Calculated properties

Q: What does rigid-ion Morse (force field) give for stishovite (SiO₂) (at 8 GPa) (remark: doubtful: it includes the strain energy of another functional's geometry)?
A: The ΔH relative to Ibam is -594.8 meV per atom.